DFT results

DFT (PBEsol) gives Mn_Mo at the (112)[1-10] symmetric tilt grain boundary in C11b MoSi2 (one solute per 0.82 nm² of boundary area) (remark: not checked against measurements) a minimum segregation energy over all sites, relative to a substitutional site in bulk MoSi2 (negative if bound) of -0.22 eV.